r2SCAN+rVV10 shifted to the HSE06 gap run on CsPbPuS3 (space group P21/m) finished: static refractive index n(0) = 2.30, ion-clamped dielectric constant = 5.30, 589 nm refractive index = 2.48, double refraction at long wavelengths = 0.139, optical birefringence at 589 nm = 0.250, direct-transition absorption onset at α = 1 × 10⁴ cm⁻¹ = 2.26 eV
r2SCAN shifted to the HSE06 gap run on tetragonal Rh5V4Sb5 (space group I-4, no. 82) finished: static refractive index n(0) = 4.58, ion-clamped dielectric constant = 21.0, 589 nm refractive index = 5.66, double refraction at long wavelengths = 0.005, optical birefringence at 589 nm = 0.348, direct-transition absorption onset at α = 1 × 10⁴ cm⁻¹ = 1.47 eV
r2SCAN+rVV10 shifted to the HSE06 gap run on C13H11CdNO7 (space group P-1) finished: static refractive index n(0) = 1.83, ion-clamped dielectric constant = 3.36, 589 nm refractive index = 1.90, double refraction at long wavelengths = 0.408, optical birefringence at 589 nm = 0.497, V-number = 16
r2SCAN shifted to the HSE06 gap run on orthorhombic PuZnO4 (space group Pnc2, no. 30) finished: static refractive index n(0) = 2.32, ion-clamped dielectric constant = 5.38, 589 nm refractive index = 2.50, double refraction at long wavelengths = 0.029, optical birefringence at 589 nm = 0.104, direct-transition absorption onset at α = 1 × 10⁴ cm⁻¹ = 2.66 eV
r2SCAN+rVV10 shifted to the HSE06 gap run on C6H5AgN2O2S (space group P212121) finished: static refractive index n(0) = 1.89, ion-clamped dielectric constant = 3.59, 589 nm refractive index = 1.95, double refraction at long wavelengths = 0.082, optical birefringence at 589 nm = 0.107, V-number = 19
r2SCAN+U shifted to the HSE06 gap run on triclinic AuMnAg2Cl8 (space group P-1, no. 2) finished: static refractive index n(0) = 2.52, ion-clamped dielectric constant = 6.35, 589 nm refractive index = 2.75, double refraction at long wavelengths = 0.886, optical birefringence at 589 nm = 1.483, direct-transition absorption onset at α = 1 × 10⁴ cm⁻¹ = 1.21 eV
r2SCAN shifted to the HSE06 gap+SOC run on tetragonal BiCa2Ba2SbS (space group I4mm, no. 107) finished: static refractive index n(0) = 3.05, ion-clamped dielectric constant = 9.31, 589 nm refractive index = 3.60, double refraction at long wavelengths = 0.242, optical birefringence at 589 nm = 0.265, direct-transition absorption onset at α = 1 × 10⁴ cm⁻¹ = 0.69 eV
r2SCAN+rVV10 shifted to the HSE06 gap run on monoclinic PdGeS3 (space group C2/m, no. 12) finished: static refractive index n(0) = 2.70, ion-clamped dielectric constant = 7.30, 589 nm refractive index = 2.97, double refraction at long wavelengths = 0.447, optical birefringence at 589 nm = 0.545, direct-transition absorption onset at α = 1 × 10⁴ cm⁻¹ = 2.60 eV
r2SCAN shifted to the HSE06 gap run on double perovskite TaHoEu2O6 finished: static refractive index n(0) = 2.26, ion-clamped dielectric constant = 5.09, 589 nm refractive index = 2.77, double refraction at long wavelengths = 0.051, optical birefringence at 589 nm = 0.224, direct-transition absorption onset at α = 1 × 10⁴ cm⁻¹ = 2.14 eV
r2SCAN+rVV10 shifted to the HSE06 gap run on triclinic RhKH2Cl8 (space group P-1, no. 2) finished: static refractive index n(0) = 3.17, ion-clamped dielectric constant = 10.0, 589 nm refractive index = 1.20, double refraction at long wavelengths = 0.986, optical birefringence at 589 nm = 1.054, direct-transition absorption onset at α = 1 × 10⁴ cm⁻¹ = 0.76 eV
r2SCAN+rVV10 shifted to the HSE06 gap run on orthorhombic Gd2BaTe4 (space group Pnma, no. 62) finished: static refractive index n(0) = 2.78, ion-clamped dielectric constant = 7.71, 589 nm refractive index = 3.28, double refraction at long wavelengths = 0.068, optical birefringence at 589 nm = 0.142, direct-transition absorption onset at α = 1 × 10⁴ cm⁻¹ = 1.92 eV
r2SCAN+rVV10 shifted to the HSE06 gap run on triclinic C2H7GdO8S (space group P-1, no. 2) finished: static refractive index n(0) = 1.63, ion-clamped dielectric constant = 2.65, 589 nm refractive index = 1.64, double refraction at long wavelengths = 0.061, optical birefringence at 589 nm = 0.064, V-number = 77
r2SCAN shifted to the HSE06 gap+SOC run on tetragonal Li2U3O15P2 (space group I41/amd, no. 141) finished: static refractive index n(0) = 1.76, ion-clamped dielectric constant = 3.09, 589 nm refractive index = 1.79, double refraction at long wavelengths = 0.096, optical birefringence at 589 nm = 0.109, V-number = 33
r2SCAN shifted to the HSE06 gap run on cubic CeBa6O8 (space group Fm-3m, no. 225) finished: static refractive index n(0) = 1.85, ion-clamped dielectric constant = 3.44, 589 nm refractive index = 1.89, V-number = 33, direct-transition absorption onset at α = 1 × 10⁴ cm⁻¹ = 4.57 eV, calculated offset of the absorption onset above the band gap = 0.43 eV
r2SCAN shifted to the HSE06 gap run on trigonal EuK3Sb2O6 (space group P-3m1, no. 164) finished: static refractive index n(0) = 1.81, ion-clamped dielectric constant = 3.29, 589 nm refractive index = 1.88, double refraction at long wavelengths = 0.082, optical birefringence at 589 nm = 0.111, V-number = 12
r2SCAN+U shifted to the HSE06 gap run on monoclinic InCeK2Br8 (space group P2/m, no. 10) finished: static refractive index n(0) = 1.71, ion-clamped dielectric constant = 2.93, 589 nm refractive index = 1.74, double refraction at long wavelengths = 0.072, optical birefringence at 589 nm = 0.080, V-number = 33
r2SCAN+rVV10 shifted to the HSE06 gap run on monoclinic NpAcK2Te4 (space group P2/m, no. 10) finished: static refractive index n(0) = 2.40, ion-clamped dielectric constant = 5.75, 589 nm refractive index = 2.67, double refraction at long wavelengths = 0.196, optical birefringence at 589 nm = 0.377, direct-transition absorption onset at α = 1 × 10⁴ cm⁻¹ = 2.32 eV
r2SCAN shifted to the HSE06 gap+SOC run on SrPb5S6 (space group C2/m) finished: static refractive index n(0) = 3.55, ion-clamped dielectric constant = 12.6, 589 nm refractive index = 4.28, double refraction at long wavelengths = 0.048, optical birefringence at 589 nm = 0.139, direct-transition absorption onset at α = 1 × 10⁴ cm⁻¹ = 1.19 eV
r2SCAN shifted to the HSE06 gap run on Bi2OF4 (space group C2/c) finished: static refractive index n(0) = 1.95, ion-clamped dielectric constant = 3.81, 589 nm refractive index = 1.99, double refraction at long wavelengths = 0.029, optical birefringence at 589 nm = 0.032, V-number = 36
r2SCAN+U shifted to the HSE06 gap run on SrNi2V2O8 (space group R-3) finished: static refractive index n(0) = 2.11, ion-clamped dielectric constant = 4.44, 589 nm refractive index = 2.17, double refraction at long wavelengths = 0.031, optical birefringence at 589 nm = 0.027, V-number = 23
r2SCAN shifted to the HSE06 gap run on pyrochlore Ti2Tm2O7 (remark: 4f levels left out) finished: static refractive index n(0) = 2.18, ion-clamped dielectric constant = 4.76, 589 nm refractive index = 2.25, V-number = 25, direct-transition absorption onset at α = 1 × 10⁴ cm⁻¹ = 4.48 eV, calculated offset of the absorption onset above the band gap = 0.07 eV
r2SCAN+rVV10 shifted to the HSE06 gap run on rhombohedral TlNaIBr (space group R3m, no. 160) finished: static refractive index n(0) = 2.08, ion-clamped dielectric constant = 4.33, 589 nm refractive index = 2.18, double refraction at long wavelengths = 0.106, optical birefringence at 589 nm = 0.128, V-number = 15
r2SCAN+U shifted to the HSE06 gap run on triclinic Fe2MgGdO6 (space group P1, no. 1) finished: static refractive index n(0) = 2.70, ion-clamped dielectric constant = 7.28, 589 nm refractive index = 2.92, double refraction at long wavelengths = 0.230, optical birefringence at 589 nm = 1.089, direct-transition absorption onset at α = 1 × 10⁴ cm⁻¹ = 1.51 eV
r2SCAN shifted to the HSE06 gap run on monoclinic InSr2SbO6 (space group C2/m, no. 12) finished: static refractive index n(0) = 1.92, ion-clamped dielectric constant = 3.67, 589 nm refractive index = 1.95, double refraction at long wavelengths = 0.021, optical birefringence at 589 nm = 0.022, V-number = 33
r2SCAN shifted to the HSE06 gap run on monoclinic Na2Cu(SO4)2·6H2O (space group P21/c, no. 14) finished: static refractive index n(0) = 1.47, ion-clamped dielectric constant = 2.16, 589 nm refractive index = 1.48, double refraction at long wavelengths = 0.016, optical birefringence at 589 nm = 0.016, V-number = 96
r2SCAN shifted to the HSE06 gap run on spinel MgGa2O4 (space group Fd-3m) finished: static refractive index n(0) = 1.80, ion-clamped dielectric constant = 3.25, 589 nm refractive index = 1.83, V-number = 53, direct-transition absorption onset at α = 1 × 10⁴ cm⁻¹ = 5.58 eV, calculated offset of the absorption onset above the band gap = 0.44 eV [lab value: refractive index = 1.869 (spinel, single crystal, at 800 nm, ellipsometry)]
r2SCAN shifted to the HSE06 gap+SOC run on orthorhombic PbCa3Te4 (space group Cmmm, no. 65) finished: static refractive index n(0) = 2.79, ion-clamped dielectric constant = 7.76, 589 nm refractive index = 3.21, double refraction at long wavelengths = 0.040, optical birefringence at 589 nm = 0.172, direct-transition absorption onset at α = 1 × 10⁴ cm⁻¹ = 2.36 eV
r2SCAN+rVV10 shifted to the HSE06 gap run on KCeGaS4 (space group P21/m) finished: static refractive index n(0) = 2.66, ion-clamped dielectric constant = 7.07, 589 nm refractive index = 2.91, double refraction at long wavelengths = 0.373, optical birefringence at 589 nm = 0.404, direct-transition absorption onset at α = 1 × 10⁴ cm⁻¹ = 1.27 eV
r2SCAN shifted to the HSE06 gap run on tetragonal YbCmV2O8 (space group I-4m2, no. 119) finished: static refractive index n(0) = 1.94, ion-clamped dielectric constant = 3.78, 589 nm refractive index = 1.98, double refraction at long wavelengths = 0.128, optical birefringence at 589 nm = 0.135, V-number = 36
r2SCAN+U+rVV10 shifted to the HSE06 gap run on KHgCrCl6 (space group P-31c) finished: static refractive index n(0) = 1.83, ion-clamped dielectric constant = 3.33, 589 nm refractive index = 1.87, double refraction at long wavelengths = 0.058, optical birefringence at 589 nm = 0.068, V-number = 23
r2SCAN shifted to the HSE06 gap run on monoclinic MgCaGe2O6 (space group C2/c, no. 15) finished: static refractive index n(0) = 1.75, ion-clamped dielectric constant = 3.07, 589 nm refractive index = 1.77, double refraction at long wavelengths = 0.047, optical birefringence at 589 nm = 0.048, V-number = 51
r2SCAN shifted to the HSE06 gap run on Tutton salt Tl2Cu(SO4)2·6H2O finished: static refractive index n(0) = 1.58, ion-clamped dielectric constant = 2.50, 589 nm refractive index = 1.59, double refraction at long wavelengths = 0.017, optical birefringence at 589 nm = 0.018, V-number = 67 [lab value: refractive index = 1.6096 (at 589 nm, middle principal value), size of the birefringence = 0.0194 (monoclinic Tutton's salt, single crystal, at 589 nm)]